When MgTi2O4 [Fd-3m] (at 2.5 GPa) is calculated with SCAN, the electronic density of states near the Fermi level (within about 0.4 eV) is 0.567 states/eV per atom.
We ran LDA on ordered MoSe0.75Te1.25 [Pm] (remark: doubtful: the average over energy may be far from the value at the Fermi level itself, and can even change the other way) and found that its electronic density of states near the Fermi level (within about 0.4 eV) is 0.375 states/eV per atom.
We ran GGA-PBE on Nb3Co8Al [R3m] and found that its electronic density of states near the Fermi level (within about 0.4 eV) is 1.398 states/eV per atom, its degree of spin polarisation around E_F is -11.94 % and its maximum local spin moment is 0.336 μB.
We ran GGA-PBE on ZrTaSi2 [Pmm2] (under an applied pressure of 2.5 GPa) and found that its electronic density of states near the Fermi level (within about 0.4 eV) is 0.479 states/eV per atom.
When Ta4WTiC6 [C2/m] (+1.2% equibiaxial strain in (100)) is calculated with r²SCAN, the electronic density of states near the Fermi level (within about 0.4 eV) is 0.316 states/eV per atom, the energy relative to the unstrained structure is 6.000 meV atom⁻¹ and the average in-plane stress (tensile positive) is 7.416 GPa.
When W3VS8 [Imm2] (-0.5% strain applied along the [100] axis) is calculated with PBE+D3(BJ), the electronic density of states near the Fermi level (within about 0.4 eV) is 0.237 states/eV per atom, the energy relative to the unstrained structure is 0.334 meV atom⁻¹ and the axial stress under uniaxial loading (tensile positive) is -1.159 GPa.
We ran r²SCAN on Hf5NbCN5 [P3m1] (under an applied pressure of 16 GPa) and found that its electronic density of states near the Fermi level (within about 0.4 eV) is 0.274 states/eV per atom.
When HfZrMoN3 [P3m1] (biaxially strained by +2.4% in the (0001) plane, cell otherwise fixed) is calculated with LDA, the electronic density of states near the Fermi level (within about 0.4 eV) is 0.439 states/eV per atom, the energy relative to the unstrained structure is 25.16 meV atom⁻¹ and the average in-plane stress (tensile positive) is 15.30 GPa.
When Ta3W3C4 [P3m1] is calculated with GGA-PBE, the electronic density of states near the Fermi level (within about 0.4 eV) is 0.416 states/eV per atom.
When Ti3TaNb2C6 [P2/m] is calculated with GGA-PBE, the electronic density of states near the Fermi level (within about 0.4 eV) is 0.302 states/eV per atom.
When ordered Si1.5Ge1.5P4 [Pm] is calculated with WC, the electronic density of states near the Fermi level (within about 0.4 eV) is 0.215 states/eV per atom.
When B7N4P3 [R3m] (-1.5% equibiaxial strain in (0001)) is calculated with r²SCAN, the electronic density of states near the Fermi level (within about 0.4 eV) is 0.050 states/eV per atom.
We ran LDA on Mo3VS8 [Pmm2] (+1% biaxial strain in the (010) plane, other dimensions held) and found that its electronic density of states near the Fermi level (within about 0.4 eV) is 0.238 states/eV per atom.
We ran LDA on Hf5NbN6 [P-3m1] and found that its electronic density of states near the Fermi level (within about 0.4 eV) is 0.304 states/eV per atom.
When Al4HfZrC5 [R3m] (+1% equibiaxial strain in (0001)) is calculated with r²SCAN, the electronic density of states near the Fermi level (within about 0.4 eV) is 0.144 states/eV per atom, the energy relative to the unstrained structure is 3.523 meV atom⁻¹ and the average in-plane stress (tensile positive) is 4.741 GPa.
When V2Al [P42/mnm] (-2.4% biaxial strain in the (001) plane) is calculated with r²SCAN, the electronic density of states near the Fermi level (within about 0.4 eV) is 0.837 states/eV per atom, the energy relative to the unstrained structure is 16.31 meV atom⁻¹ and the average in-plane stress (tensile positive) is -8.198 GPa.
When SnZr2NbO8 [P-4m2] is calculated with GGA-PBE (remark: doubtful), the electronic density of states near the Fermi level (within about 0.4 eV) is 0.247 states/eV per atom.
We ran r²SCAN on Ba2LaCu2TlO7 [Pmm2] (-0.5% strain applied along the [001] axis) (remark: doubtful) and found that its electronic density of states near the Fermi level (within about 0.4 eV) is 0.131 states/eV per atom.
We ran LDA on Fe2PtNi9 [P4/mmm] (+1% uniaxial strain along [100]) and found that its electronic density of states near the Fermi level (within about 0.4 eV) is 1.139 states/eV per atom, its degree of spin polarisation around E_F is -50.74 % and its maximum local spin moment is 2.777 μB.
When ordered Hf0.25Ti0.75GeSi [C2] is calculated with GGA-PBE, the electronic density of states near the Fermi level (within about 0.4 eV) is 0.362 states/eV per atom.
When WSiC2 [Cm] (+1% uniaxial strain along [100]) is calculated with r²SCAN (remark: doubtful: the average over energy may be far from the value at the Fermi level itself, and can even change the other way), the electronic density of states near the Fermi level (within about 0.4 eV) is 0.318 states/eV per atom.
We ran GFN1-xTB (tight binding) on Ge3Si3C [Cm] (uniaxial [001] strain of +2%, laterally clamped) and found that its electronic density of states near the Fermi level (within about 0.4 eV) is 0.104 states/eV per atom.
When ordered W0.5Mo0.5Se0.75Te1.25 [Pm] (-1.5% equibiaxial strain in (001)) is calculated with LDA, the electronic density of states near the Fermi level (within about 0.4 eV) is 0.300 states/eV per atom.
When ZrWAlC [P-3m1] (P3m1 atomic arrangement with 0% mixed pairs) is calculated with GGA-PBEsol, the electronic density of states near the Fermi level (within about 0.4 eV) is 0.376 states/eV per atom and the total energy with respect to the P-6m2-ordered phase is 39.92 meV atom⁻¹.